Calculations on the (100) surface plane of rock-salt ThP with r2SCAN meta-GGA yield an E_vac − EF of 2.93 eV.
With DFT (PBEsol), we obtain for Rh2GeTe (P21/c) an E_f of -0.45 eV atom⁻¹.